Crystal; System; Method; Minimum adsorbate–surface Al–Cu distance [angstrom]; Shortest Al_ads–Al_surf distance [angstrom]; Minimum adsorbate–surface H–Al distance [angstrom]; Adsorbate Al–C bond length [angstrom]; Longest C–C bond in the adsorbed species [angstrom]; Maximum Al–N bond distance in the adsorbate [angstrom]
AlH(iPr-amd) adsorbed on Al/Cu-terminated θ-CuAl2(101); iPr-amd: N,N'-diisopropylacetamidinate; rev-vdW-DF2; 2.44; 2.87; 1.78; 2.36; 1.53; 1.94